DFT results

Q: What does HISS+SOC give for CuIr7 [Fm-3m] (-2% biaxial strain in the (001) plane) (remark: doubtful: the average over energy may be far from the value at the Fermi level itself, and can even change the other way)?
A: The density of states N(E) averaged over approximately E$_{F}$ ± 0.2 eV is 0.633 states/eV per atom.

Task: estimate the HSE06 result for trigonal Ge$_{3}$S$_{2}$Te$_{4}$ [P3m1] (+1% biaxial strain in the (0001) plane, other dimensions held).
Answer: computed energy gap 0.0 eV

Q: What does rVV10 give for monoclinic ordered SnS$_{0.5}$Se$_{1.5}$ [Cm]?
A: The mean atomic volume is 32 Å³/atom.

Q: What does BLYP give for tetragonal Pd$_{3}$AuY$_{2}$ [P4mm] (+0.5% uniaxial strain along [100]) (remark: doubtful)?
A: The density of states N(E) averaged over approximately E$_{F}$ ± 0.2 eV is 0.398 states/eV per atom.

Q: What does PET-MAD-S 1.6 (machine-learned potential) give for tetragonal AgLaF$_{4}$ [P4/mmm]?
A: The lowest zone-center optical phonon frequency (negative if imaginary) is 78.32 1/cm.

Task: estimate the HSE06 result for tetragonal AuRbC$_{2}$ [P4$_{2}$/mmc].
Answer: ΔE$_{f}$ 0.2 eV per atom

Task: estimate the r2SCAN result for monoclinic LuAlLa$_{2}$O$_{6}$ [Pm] (+2% uniaxial strain along [001], other dimensions held).
Answer: electron effective mass 0.54 m0

Q: What does SCAN give for orthorhombic Cd$_{3}$MgSe$_{3}$Te [Pmm2]?
A: The ΔE$_{f}$ is -0.7 eV per atom.

Task: estimate the r2SCAN+D3(BJ)-ATM result for orthorhombic SnCdCs$_{2}$TeSe$_{3}$ [Cmm2] (remark: doubtful: it includes the strain energy of another functional's geometry).
Answer: energy relative to the ordered Cm structure -0.781 meV/atom

Q: What does SG4 give for orthorhombic Ru$_{3}$WZr$_{2}$Si$_{3}$ [Amm2] (-3% biaxial strain in the (001) plane)?
A: The mean atomic volume is 14 Å³/atom.

Q: What does MACE-MPA-0 (machine-learned potential) give for rhombohedral ZnLuPO [R$\bar{3}$m] (+2.4% uniaxial strain along [0001], other dimensions held)?
A: The E$_{strained}$ − E$_{unstrained}$ is 5.279 meV/atom and the uniaxial stress (+ tensile, − compressive) is 4.230 GPa.

Task: estimate the rev-vdW-DF2 result for cubic SnCuNi$_{2}$ [Fm$\bar{3}$m] (+2% uniaxial strain along [110]).
Answer: computed energy gap 0.0 eV

Task: estimate the HSE06 result for hexagonal ZnMn$_{3}$C$_{2}$ [P6$_{3}$/mmc] (spins alternating (11-20) planes).
Answer: computed energy gap 0.0 eV

Task: estimate the OFR2 result for orthorhombic Al$_{3}$Ta$_{2}$ [Cmcm] (at 20 GPa).
Answer: density of states N(E) averaged over approximately E$_{F}$ ± 0.2 eV 0.532 states/eV per atom

Task: estimate the r2SCAN result for orthorhombic HgCaGe [Pnma].
Answer: computed energy gap 0.0 eV

Task: estimate the r2SCAN+rVV10 result for NiFe3O6 [Cmmm] (remark: not the ground state).
Answer: ΔE$_{f}$ -1.3 eV per atom

Q: What does HSE06 give for tetragonal Ni$_{6}$Pd$_{2}$CoFe$_{3}$ [P4mm] (+1.5% biaxial strain in the (110) plane)?
A: The density of states N(E) averaged over approximately E$_{F}$ ± 0.4 eV is 0.282 states/eV per atom, the spin polarization near E$_{F}$ is -24.72 % and the maximum local spin moment is 3.577 Bohr magnetons.

Task: estimate the BEEF-vdW result for AgPbTeF [P4/nmm].
Answer: Debye characteristic temperature from elastic data 166.6 K

Q: What does PBEsol give for orthorhombic Co$_{3}$MnTe$_{2}$Se$_{2}$ [Cmm2]?
A: The ΔE$_{f}$ is -0.1 eV per atom.

Task: estimate the r2SCAN+D3(BJ) result for orthorhombic GeAsSe [Pnna] (+0.75% biaxial strain in the (001) plane).
Answer: maximum distance from Ge to its first-shell neighbors 2.481 Å and relative change in the (001) interplanar spacing -0.752 %

Task: estimate the HSE06+D3 result for C8H8N2S2 [C2/c] (at 3 GPa) (remark: doubtful).
Answer: hole effective mass (harmonic mean over directions) 1.650 m0

Task: estimate the r2SCAN result for rhombohedral Si$_{7}$Ge$_{2}$Sn$_{5}$ [R3m] (-2.4% biaxial strain in the (10-10) plane, other dimensions held).
Answer: mean nearest-neighbor separation 2.437 Å, minimum first-shell distance around Sn 2.526 Å and maximum distance from Sn to its first-shell neighbors 2.761 Å

Q: What does r2SCAN+D3(BJ) give for Cs2AuSb [Cmcm]?
A: The mean atomic volume is 41 Å³/atom.

Q: What does HSE06 give for Au6CdPb [Pmm2] (remark: without LO-TO splitting)?
A: The maximum zone-center phonon frequency (no LO-TO splitting) is 141 1/cm.